InGa₃Al₃As₇ in R3m, No. 160
functional: BLYP
calculated direct gap Eg,dir: 0.392 eV

SrMnSn₃ in Pm3̄m, No. 221
functional: hybrid DFT (HSE06)
remark: not the ground state
calculated band gap Eg: 0.00 eV